Calculated properties

DFT-r2SCAN run on monoclinic LaAu11Sn (C2/m, No. 12) finished: mean La Bader volume = 21.6 Å³, mean Au Bader volume = 19.9 Å³, mean Sn Bader volume = 16.6 Å³
DFT-r2SCAN run on Cu2AsPO7 (Cm) finished: hole effective mass at 2 degrees from the crystallographic a direction = 2.0 m₀, m_h at 2° to the (001) plane normal = 49 m₀
r2SCAN+rVV10 run on trigonal Ca3Mg2Cu2Sb4 (P-3m1, No. 164) finished: cell volume per atom = 25.1 Å³/atom
DFT-r2SCAN run on CrVO4-type InPO4 finished: electron DOS effective mass = 0.38 m₀, conduction band effective density of states N_c at 300 K = 6e+18 cm⁻³, energy of the next conduction band above the lowest one = 3.45 eV, hole effective mass = 1.7 m₀, valence band DOS mass = 1.7 m₀, N_v at 300 K = 5.4e+19 cm⁻³
DFT-r2SCAN run on tetragonal YScMn2Si2 (P4mm, No. 99) finished: formation energy from the elements = -0.64 eV per atom
r2SCAN+rVV10 run on C6HCl6N (Pbcm) finished: nearest-neighbour bond length d(C–H) = 1.08 Å, nearest-neighbour bond length d(C–N) = 1.31 Å, d_NN(C–C) = 1.39 Å, nearest-neighbour bond length d(C–Cl) = 1.71 Å
DFT-r2SCAN run on orthorhombic CsUTaO6 (Imma, No. 74) finished: electron DOS effective mass = 22 m₀, conduction band effective density of states N_c at 300 K = 2.6e+21 cm⁻³, energy of the next conduction band above the lowest one = 0.00 eV, hole effective mass = 2.6 m₀, valence band DOS mass = 5.9 m₀, N_v at 300 K = 3.6e+20 cm⁻³
r2SCAN+U run on triclinic CuHg2NiF8 (P-1, No. 2) finished: Ni quadrupolar coupling magnitude = 16.9 MHz, highest NQR transition frequency for Ni = 9.58 MHz
r2SCAN+rVV10 run on monoclinic BaAg2Bi2 (P2_1/m, No. 11) finished: formation energy from the elements = -0.47 eV per atom
r2SCAN+rVV10 run on Y6PTe3Se2 (C2/m) finished: bandgap calculated with spin–orbit coupling (SOC) = 0.00 eV
DFT-r2SCAN run on WMnRhIr (Pmmm) finished: mean W Bader volume = 13.7 Å³, mean Mn Bader volume = 9.9 Å³, mean Rh Bader volume = 15.0 Å³, mean Ir Bader volume = 17.5 Å³
DFT-r2SCAN run on tetragonal Li2CuSn2 (I4_1/amd, No. 141) finished: Cu quadrupolar coupling magnitude = 1.74 MHz, highest NQR transition frequency for Cu = 0.872 MHz, principal component of the electric field gradient at the tin site = -11.7 ×10²¹ V/m², tin electric field gradient (EFG) asymmetry parameter = 1
DFT-r2SCAN run on monoclinic Li8CuN3 (C2/m, No. 12) finished: energy offset between the first and second valence bands = 0.01 eV
DFT-r2SCAN run on tetragonal Sr2Cu4AuAs3 (P-4m2, No. 115) finished: volume-specific absorption cross-section σ_abs/V of a small sphere in H₂O (400–700 nm) = 18 μm²/μm³, volume-specific absorption cross-section σ_abs/V of a small sphere in H₂O (700–1350 nm) = 7.4 μm²/μm³
DFT-r2SCAN run on rhombohedral CuSb3(PO4)6 (R3, No. 146) finished: saturation magnetisation μ_0M_s = 0.053 T
DFT-r2SCAN run on cubic ScPdPtCu (F-43m, No. 216) finished: cell volume per atom = 15.3 Å³/atom